DFT results

## a-In-Nb-O (In:Nb = 5:1) containing an H_i defect
HSE results
remark: a learned potential made the glass; not checked against measurements; some of its traps are shallow in r2SCAN, and may ionise in a larger cell
s.d. over sites of ΔE(hydride → OH next to two trapped electrons) for q = -1: 0.36 eV

## interstitial H in amorphous In-Ti oxide (In:Ti = 5:1)
HISS results
remark: a learned potential made the glass; not checked against measurements; some of its traps are shallow in r2SCAN, and may ionise in a larger cell
s.d. over sites of ΔE(hydride → OH next to two trapped electrons) for q = -1: 0.44 eV